Simulation summary

r2SCAN predicts that ZnInSn in P4/nmm (on the lattice of ZnInGa) (remark: without LO-TO splitting) has a highest Γ-point phonon frequency of 214 1/cm.
PET-OMat-S (machine-learned potential) predicts that ZnN in F-43m (on the lattice of CoN) (remark: without LO-TO splitting) has a highest Γ-point phonon frequency of 635 1/cm.
r2SCAN predicts that Hg2Ge2P3Sb in C2 (remark: without LO-TO splitting) has a highest Γ-point phonon frequency of 359 1/cm.
MACE-MPA-0 (machine-learned potential) gives Ta₄NbWC₃ in P3m1 (remark: without LO-TO splitting) a highest Γ-point phonon frequency of 576 1/cm.
r2SCAN gives CaSnC₄N₄S₄ in C2 (remark: without LO-TO splitting) a highest Γ-point phonon frequency of 2127 1/cm.
r2SCAN gives CuSnBi in P63mc (remark: without LO-TO splitting) a highest Γ-point phonon frequency of 171 1/cm.
PET-OMAD-S (machine-learned potential) gives C54 titanium digermanide (-1.5% uniaxial strain along [001]) (remark: without LO-TO splitting) a highest Γ-point phonon frequency of 330 1/cm.
PET-OMat-S (machine-learned potential) predicts that CaIrGe₃ in I4mm (remark: without LO-TO splitting) has a highest Γ-point phonon frequency of 241 1/cm.
r2SCAN gives Ba₂AuCu in R3m (-2.4% uniaxial strain along [1-100]) (remark: without LO-TO splitting) a highest Γ-point phonon frequency of 144 1/cm.
r2SCAN predicts that Cd₃ZnS₃Te in Pm (+1% biaxial strain in the (010) plane, other dimensions held) (remark: without LO-TO splitting) has a highest Γ-point phonon frequency of 288 1/cm.
SevenNet-l3i5 (machine-learned potential) gives CoPtF₆ in R-3 (remark: without LO-TO splitting) a highest Γ-point phonon frequency of 566 1/cm.
EAM (force field) predicts that TiAl2 in Cmmm (-3% biaxial strain in the (100) plane) (remark: without LO-TO splitting) has a highest Γ-point phonon frequency of 429 1/cm.
SevenNet-l3i5 (machine-learned potential) gives Ta3W2Ni in P4/mmm (remark: without LO-TO splitting) a highest Γ-point phonon frequency of 184 1/cm.
SevenNet-l3i5 (machine-learned potential) gives TaPt in P4/mmm (remark: without LO-TO splitting) a highest Γ-point phonon frequency of 168 1/cm.
PET-OMat-S+D3(BJ) (machine-learned potential) gives Li₂HfI₆ in R-3 (remark: without LO-TO splitting) a highest Γ-point phonon frequency of 256 1/cm.
HSE06 predicts that Li₂AlRhO₄ in P2/m (remark: without LO-TO splitting) has a highest Γ-point phonon frequency of 648 1/cm.
PBEsol predicts that AuAgCl6 in R-3 (remark: without LO-TO splitting) has a highest Γ-point phonon frequency of 308 1/cm.
r2SCAN predicts that YRh₂NiB in P4/mmm (+2% uniaxial strain along [100]) (remark: without LO-TO splitting) has a highest Γ-point phonon frequency of 537 1/cm.
PBEsol predicts that TaRh₂B₄ in Immm (-1.5% uniaxial strain along [001]) (remark: without LO-TO splitting) has a highest Γ-point phonon frequency of 782 1/cm.
HSE06 predicts that NbPd2 in Immm (-2% biaxial strain in the (100) plane) (remark: without LO-TO splitting) has a highest Γ-point phonon frequency of 217 1/cm.
r2SCAN predicts that V₂O in P-3m1 (remark: without LO-TO splitting) has a highest Γ-point phonon frequency of 499 1/cm.
HSE06 predicts that LuIn2AuO6 in P-1 (remark: without LO-TO splitting) has a highest Γ-point phonon frequency of 677 1/cm.
r2SCAN gives PdInSn in Ima2 (remark: without LO-TO splitting) a highest Γ-point phonon frequency of 195 1/cm.
r2SCAN predicts that Na₃H₂F in P-3m1 (remark: without LO-TO splitting) has a highest Γ-point phonon frequency of 956 1/cm.
r2SCAN gives ScNaTe₂ in P-42₁m (on the lattice of ScAgTe2) (remark: without LO-TO splitting) a highest Γ-point phonon frequency of 276 1/cm.
PBEsol predicts that Hf₂NbC₃ in P-3m1 (+1.6% uniaxial strain along [0001], other dimensions held) (remark: without LO-TO splitting) has a highest Γ-point phonon frequency of 631 1/cm.
r2SCAN predicts that Si₇Sn in I-42m (remark: without LO-TO splitting) has a highest Γ-point phonon frequency of 506 1/cm.
PET-OMat-S (machine-learned potential) gives V₂GaC in R-3m (remark: without LO-TO splitting) a highest Γ-point phonon frequency of 689 1/cm.
PET-OMat-S (machine-learned potential) gives CoPt₃ in C2/m (+1.2% biaxial strain in the (001) plane) (remark: without LO-TO splitting) a highest Γ-point phonon frequency of 194 1/cm.
PBEsol gives NaScSeTe in I2₁2₁2₁ (remark: without LO-TO splitting) a highest Γ-point phonon frequency of 301 1/cm.
PBEsol gives Mn₆InGaC₂ in Fm-3m (remark: without LO-TO splitting) a highest Γ-point phonon frequency of 707 1/cm.
MACE-MPA-0 (machine-learned potential) predicts that TaRuPtCu in Pmmm (remark: without LO-TO splitting) has a highest Γ-point phonon frequency of 217 1/cm.